DFT results

Formula & Symmetry & System & Theory & Density of states within about 0.4 eV of the Fermi energy [states/eV per atom] \\
\hline
La$_{4}$Si$_{3}$ & I$\bar{4}$3d, #220 & neutral Si vacancy defect, 28-atom cell & r²SCAN & 0.695 \\